Computed values

r²SCAN gives Ti₃Mo₁₃ (No. 38) an atomic volume of 15.6 Å³/atom.